Calculated properties

TASK run on a stack of amorphous Hf0.5Zr0.5O2 on amorphous SiO2, interface 2 (remark: one small model of the interface; the same calculation in HSE06 missed its lab check) finished: valence band offset, EV(a-Hf₀.₅Zr₀.₅O₂) − EV(a-SiO₂) = 0.49 eV, conduction band offset (CBO) of amorphous SiO₂ relative to amorphous Hf₀.₅Zr₀.₅O₂, positive if the SiO₂ CBM is higher = 3.01 eV
HSE06 run on GeAsSe (Pnna), Al in an interstitial position (Alᵢ), atoms exchanged with reservoirs of the pure elements (remark: a lower state may be missing; not checked against measurements) finished: energy of defect formation with the Fermi level at the gap centre = 1.47 eV, preferred defect charge q with the electron chemical potential at mid-gap = 1 e, formation energy in the +3 charge state with the Fermi level at the valence band maximum = -1.94 eV, formation energy in the +1 charge state with the Fermi level at the valence band maximum = 0.32 eV, formation energy in the -1 charge state with the Fermi level at the valence band maximum = 3.42 eV
ωB97M-V/SMD//B3LYP-D4 run on second intermediate in the aqueous oxidation of the Si-Si bond of SiH2F-SiH3 (a cluster model of silicon) by HO2⁻, 3 further explicit waters, etchant at 1 mol/L, multistep oxidation; at this point: adduct finished: Wiberg bond order between the central Si and the leaving Si = 0.94, IAO partial charge of the central Si = 0.94 e, partial charge on the leaving silicon from intrinsic atomic orbital analysis = 0.30 e, new-bond Si–O Wiberg index = 0.47
LAK run on Pt3Ga (P4/mbm), r2SCAN structure finished: resistivity–mean free path product for transport along a, constant-λ approximation = 13.2 ×10⁻¹⁶ Ω m², resistivity–mean free path product for transport along c, constant-λ approximation = 19.5 ×10⁻¹⁶ Ω m², resistivity × mean free path (constant MFP, based on direction-averaged conductivity) = 14.8 ×10⁻¹⁶ Ω m²
B2GP-PLYP-D3(BJ)//ωB97X-D3(BJ) run on dissociative electron attachment to gas-phase PtO(OH)₂ producing PtO(OH)⁻ and OH (remark: not checked against measurements) finished: thermodynamic threshold energy at 0 K = -0.33 eV
ωB97M-V//r²SCAN+rVV10 run on NiCl₂(s) (R-3m), etch reaction NiCl2(s) + 2 H(Me2amd)(g) → Ni(Me2amd)2(g) + 2 HCl(g) (Me2amd = N,N'-dimethylacetamidinate) (remark: only r2SCAN+rVV10 has a lab check's verdict) finished: energy of the overall reaction per atom removed = 3.14 eV
LAK on r²SCAN geometries run on non-crystalline Ga-Zn oxide of metal composition Ga:Zn = 1:2, O atom (bonded to 1 Ga and 2 Zn; 3.19 Å from the defect) at an O vacancy (charge +2; the missing O was bonded to 1 Ga and 2 Zn; nearest metals Zn at 2.5 Å, Zn at 2.5 Å, Ga at 2.9 Å, Ga at 3.1 Å and Ga at 3.4 Å) (remark: such values missed their lab check; a learned potential made the glass; includes a lasting rearrangement of the glass) finished: ¹⁷O QCC (C_Q) = 4.39 MHz
B2GP-PLYP-D3(BJ)//ωB97X-D3(BJ) run on gas-phase dissociative ionization e⁻ + Si(iBu)F2 → Si(iBu)F⁺ + F + 2 e⁻ (remark: not checked against measurements) finished: thermodynamic threshold energy at 0 K = 13.34 eV
HSE06 run on beta-gallium(III) oxide, C–N complex (C(O)–N(O)), charge 0, spin 1/2, on the O site with 3 Ga at a mean 1.87 Å and the O site with 3 Ga at a mean 1.87 Å, about Cs symmetry, nucleus: Ga with 3 O at 1.83 to 1.86 Å and 1 C at 2.05 Å, 2.05 Å from the atom with the most spin, mean of 2 alike (remark: this charge is never the stable one) finished: ⁶⁹Ga nuclear quadrupole coupling eQV_zz/h = -23.2 MHz, asymmetry of the EFG tensor = 0.59, spin-up minus spin-down electron count in the atom's Voronoi cell = 0.076 electrons, atomic s spin population ρs (PAW sphere) = 0.023 electrons, site-projected net spin of p character (PAW sphere) = 0.048 electrons, d contribution to the site's PAW-sphere spin magnetisation = 0.013 electrons
HSE06 run on low quartz (silicon dioxide), vacancy-mediated N diffusion on the O sublattice, path: the lowest for long-range travel along one line, charge -1 (remark: not checked against measurements) finished: migration energy = 4.96 eV
ωB97X-D3(BJ) run on gaseous InMe2(GeH3), name: (germyl)dimethylindium finished: ZPE correction = 2.553 eV
r²SCAN on r²SCAN+rVV10 geometries run on pristine α-Al₂O₃(0001), Cl atom (in Cl3Si; bonded to Si; one of 2 alike) of reacted SiCl4 (split into Cl3Si (on Al and O) and Cl (on Al)), surface concentration Γ = 0.73 nm⁻² (remark: other products may be lower) finished: Cl Bader charge (ground state) = -0.70 e, final-state partial charge on Cl from Bader analysis, including the charge of the core hole = 0.05 e, increase in the adsorbate's Bader electron population with the core hole (an overestimate of the charge transfer) = 0.13, CLS_max − CLS_min for Cl 2p3/2 over like atoms (initial state) = 0.13 eV
r²SCAN run on amorphous Ga-Zn oxide (Ga:Zn = 1:5), O atom (bonded to 1 Ga and 3 Zn; 2.89 Å from the defect) at an O vacancy (charge +2; the missing O was bonded to 1 Ga and 2 Zn; nearest metals Zn at 2.0 Å, Ga at 2.0 Å, Zn at 2.5 Å, Zn at 3.2 Å and Ga at 3.2 Å) (remark: such values missed their lab check; a learned potential made the glass) finished: ¹⁷O QCC (C_Q) = -3.08 MHz, asymmetry ηQ of the quadrupole coupling tensor = 0.69
r²SCAN run on a-InGaZnO (In:Ga:Zn = 4:2:3), O atom (bonded to 2 In, 1 Ga and 1 Zn; 3.44 Å from the defect) at an O vacancy (charge +2; the missing O was bonded to 2 In and 1 Zn; nearest metals Zn at 2.0 Å, In at 2.4 Å, In at 2.6 Å, In at 3.1 Å and Zn at 3.1 Å) (remark: such values missed their lab check; a learned potential made the glass) finished: ¹⁷O QCC (C_Q) = -2.63 MHz, asymmetry ηQ of the quadrupole coupling tensor = 0.24
PBEsol on HSE06 geometries run on zinc blende gallium(III) arsenide, As vacancy (V(As)), charge 0, spin 1/2, about Cs symmetry, nucleus: Ga with 4 As at 2.45 to 2.46 Å, 4.14 Å from the atom with the most spin, mean of 2 alike (remark: this charge is never the stable one; the isotropic part lacks core polarization) finished: A_iso(⁶⁹Ga) = 150 MHz, ⁶⁹Ga anisotropic hyperfine parameter b (A∥ = a + 2b) = 5.33 MHz
PBEsol + Boltzmann transport with a constant relaxation time run on orthorhombic Y₃Ge₅, geometry optimized at the r²SCAN level, axis convention a < c < b (remark: the same calculation in r2SCAN missed its lab check on Hall coefficients for a constant mean free path; a component's sign depends on the scattering that is assumed; so anisotropic that a polycrystal's value can lie far from the mean) finished: normal Hall coefficient at 295 K (low field along a, negative for n-type conduction) = 3.19 ×10⁻¹⁰ m³/C, low-field Hall coefficient R0 for H ∥ b at T = 295 K = 0.628 ×10⁻¹⁰ m³/C, low-field ordinary RH (295 K, H ∥ c) = 8.59 ×10⁻¹⁰ m³/C, direction-averaged ordinary low-field Hall coefficient RH at 295 K (negative for electrons) = 4.14 ×10⁻¹⁰ m³/C
HISS run on interstitial H near the interface of amorphous SiO2 on amorphous InGaZnO4, 0.3 Å into the amorphous SiO2 from interface 2, bonded to 1 O at charge +1, bonded to 1 In + 1 Zn at charge -1 (remark: one site in one model; shallow levels aren't counted; its depth differs with its charge) finished: stable charge state across the a-InGaZnO₄ band gap = 1 e
r²SCAN+rVV10 run on Ta(110) clean surface, reaction RuCp2 → Ru(C5H5)* + C5H5* (dissociative adsorption), 1.23 nm² surface cell (remark: not checked against measurements) finished: product energy referenced to the separated reactants = -5.09 eV, reaction energy ΔE, separated reactants → product, at the most favorable site found = -5.26 eV
harmonic transition-state theory on RPBE//rev-vdW-DF2 run on decomposition of chemisorbed or physisorbed Ti(NH)I₂ to surface-bound Ti(NH)I and I on N/Ti-terminated TiN(100) (remark: no saddle was found on the path) finished: log10 of the rate constant of the forward reaction in s⁻¹ at 200 °C = 4.8, log10 of the rate constant of the forward reaction in s⁻¹ at 300 °C = 6.4, log10 of the rate constant of the forward reaction in s⁻¹ at 400 °C = 7.5, log10 of the backward rate constant in site⁻¹ s⁻¹ at 300 °C and unit coverages = 11.9
ωB97M-V//ωB97X-D3(BJ) run on gaseous Ni(CNMe)⁺, cation of: (methyl isocyanide)nickel finished: ground-state 2S + 1 value = 2
HSE06 run on 2H-MoS2 (P63/mmc), interstitial N (remark: a lower state may be missing; this method missed its lab check on levels) finished: zero-phonon line for electron capture in charge state 0 = 0.76 eV, Franck-Condon shift dFC for capture of an electron by a center of charge 0 = 0.12 eV, mean phonon energy of the q → q − 1 electron-capture transition with q = 0 = 41 meV, lower bound to the Huang-Rhys S factor for electron capture at a centre in charge state 0 = 2.9, classical barrier for nonradiative electron capture in the 0 charge state = 0.86 eV, emission peak energy for radiative electron capture in charge state 0 = 0.64 eV
r²SCAN+rVV10 run on a-HfF₄, reaction HfCl3* + F* + HCl(g) → HfCl4* + HF(g) at a top Hf atom (originally bonded to 6 F), 1.39 nm² surface cell (remark: not checked against measurements; a state may be metastable; one site of one small amorphous model) finished: ligand-uptake reaction energy = 0.81 eV
HSE06 run on Ca₂InN (Cmcm), geometry optimized at the r²SCAN level, axis convention a < c < b finished: specific Sharvin conductance, (001) plane = 0.197 ×10¹⁵ S/m², specific Sharvin conductance, (100) plane = 0.298 ×10¹⁵ S/m², specific Sharvin conductance, (010) plane = 0.0244 ×10¹⁵ S/m², specific Sharvin conductance, (110) plane = 0.294 ×10¹⁵ S/m², specific Sharvin conductance, (101) plane = 0.282 ×10¹⁵ S/m², specific Sharvin conductance, (011) plane = 0.192 ×10¹⁵ S/m²
CCSD(T)//ωB97X-D3(BJ) run on the gas-phase dissociative electron attachment e⁻ + SnHF2 → SnF2 + H⁻ (remark: not checked against measurements) finished: thermodynamic threshold energy at 0 K = 0.05 eV